crystal; symmetry; method; net magnetic moment [μB per atom]
Ti5Co6Cu; Immm; DFT-r2SCAN; 0.3
Ba3MnPu2O9; P321; r2SCAN+U; 0.0
K3Ag2PuBr9; C2/m; r2SCAN+U; 0.3
Na2CeVF8; P2/m; r2SCAN+U; 0.2